First-principles data

compound  symmetry  theory  formation energy [eV per atom]  observed
Ca₇Cu₈ZnO₁₆  #115  HSE06  -1.72  -
AgScSi₂O₆  #15  HSE06  -2.71  -
Cs₃Be₂AsS₂  #12  HSE06+D3  -0.97  -
BiInF₈  #5  HSE06+D3  -2.10  -
Ba₂AgO₃  #71  r2SCAN+rVV10  -2.11  -
AsO₂  #4  r2SCAN+rVV10  -1.23  As2O4 (phase not stated): formation enthalpy -800.1 kJ/mol (298 K)
Y₄O₃(O₂)₃  #10  r2SCAN+rVV10  -2.96  -
BaPdPt₂  #12  r2SCAN  -0.64  -
Dy₅Y₃Pt₂Al₂  #216  r2SCAN  -0.71  -
SmCoGe₂  #63  r2SCAN  -0.61  -
Ba2CO4  Pnma  r2SCAN  -2.49  -
LiCu₂PSe₄  #82  HSE06+D3  -0.43  -
Ti2CrOs3  P-3m1  r2SCAN  -0.46  -
Ac3O4  P-3m1  r2SCAN  -3.41  -
NaPb₂NdTi₄O₁₂  #6  r2SCAN  -2.90  -
Rb₂Cu₃O₄  #166  r2SCAN+U+rVV10  -1.02  -